Calculated properties

Calculations on CsSc3Bi2Te2 in R-3m with r2SCAN+rVV10 yield a mean atomic volume of 30.9 Å³/atom.
Calculations on K₃F₇ in #12 with r2SCAN+rVV10 (remark: without LO-TO splitting) yield a highest-frequency Γ mode without LO–TO splitting of 513 1/cm.